wolframite-type GaNbO$_4$ was studied in GW (G₀W₀@r2SCAN), where its computed band gap equals 4.92 eV.
Within r²SCAN, Hf3RuN (Cmcm) is found to have a principal EFG component V$_{zz}$ at the Ru site of 7.74 ×10²¹ V/m², an electric field gradient asymmetry η at the ruthenium nucleus of 0.69, an abs(C$_Q$) for Ru of 86.1 MHz, a highest ν$_{NQR}$(Ru) of 24.0 MHz, a principal EFG component V$_{zz}$ at the N site of 0.75 ×10²¹ V/m² and an electric field gradient asymmetry η at the nitrogen nucleus of 0.65.
LaCuAu$_4$In$_2$ (#166) was studied in r²SCAN, where its imaginary part of the dielectric constant due to interband transitions at 0.5 eV equals 58, its imaginary part of the dielectric constant due to interband transitions at 0.75 eV equals 45, its imaginary part of the dielectric constant due to interband transitions at 1 eV equals 48, its imaginary part of the dielectric constant due to interband transitions at 1.25 eV equals 33, its imaginary part of the dielectric constant due to interband transitions at 1.5 eV equals 29 and its imaginary part of the dielectric constant due to interband transitions at 2 eV equals 17.
Ra$_2$MnNpO$_6$ (#225) was studied in r2SCAN+U, where its highest ν$_{NQR}$(O) equals 0.695 MHz.
Within r²SCAN, Ba2Sn (Pnma) is found to have an atomic volume of 44.4 Å3/atom.
Within r²SCAN, Na$_4$Mg(SCN)$_6$ (#163) is found to have a shortest C–N bond length of 1.17 angstrom, a shortest C–S bond length of 1.63 angstrom, a shortest Mg–N bond length of 2.15 angstrom, a shortest Na–N bond length of 2.50 angstrom and a shortest Na–S bond length of 2.98 angstrom.
Within r²SCAN, CeZnSn (P63/mmc) is found to have an electron occupation of the 5d subshell per cerium atom of 2.3, an occupied Ce 5d band centre relative to E$_F$ of -2.25 eV, an electron occupation of the 4f subshell per cerium atom of 1.2, an occupied Ce 4f band centre relative to E$_F$ of -0.46 eV, an electron occupation of the 3d subshell per zinc atom of 9.9 and an occupied Zn 3d band centre relative to E$_F$ of -7.61 eV.
CaGaIrO$_6$ (#163) was studied in r²SCAN, where its intraband plasma frequency equals 0.93 eV, its rms Fermi velocity ⟨v_F²⟩^(1/2) equals 1.09 ×10⁵ m/s, its interconnect figure of merit ρλ equals 70.3 ×10⁻¹⁶ Ω m², its smallest principal plasma frequency equals 0.47 eV, its largest intraband plasma frequency equals 1.08 eV and its figure of merit ρλ along the optimal transport axis equals 54.3 ×10⁻¹⁶ Ω m².